r2SCAN+rVV10 predicts that Cu₄(SO₄)Te (P1̄) has a ΔE_f of -0.7 eV atom⁻¹.
r2SCAN meta-GGA gives ZnBe₂Si₃N₆ (Pm) a V/N of 9 Å^3/atom.
r2SCAN meta-GGA gives In3MoO6 (Ia-3) a maximum atomic magnetic moment μ_max of 1.71 μB, a saturation magnetic polarisation J_s of 0.00 T and an energy advantage of parallel spin alignment over the best alternative arrangement of -23 meV per magnetic atom.
r2SCAN meta-GGA gives Ti₅Co₈Cu₂In₅ (I4/m) a calculated density of 8.22 g/cm3, an energy above the convex hull of competing phases of 19 meV per atom, a cohesion energy of 4.29 eV atom⁻¹ and a density of states at the Fermi level of 0.38 per eV per atom.